Crystal  Symmetry  System  Theory  Surface energy σ [J/m2]
HfZr2CN2  Imm2  (010) surface, 9.2 Å film  PET-OMAD-S (machine-learned potential)  1.55
zinc-blende ZnS  F-43m  (110) surface, 15.4 Å film  r2SCAN meta-GGA  0.55